DFT results

orthorhombic ordered Cs0.5Rb0.5S (Imm2, orthorhombic) by PBEsol => formation energy per atom -1.0 eV per atom
Zr2TiSi6 (C222) by PBEsol => room-temperature resistivity 21 μΩ cm
Y2Zn2AsSbO2 (P4mm) by r2SCAN => hole effective mass (harmonic mean over directions) 0.319 m_0
AlB2-type ScB2 by LDA (remark: without LO-TO splitting) => highest-frequency Γ mode without LO–TO splitting 782 cm^-1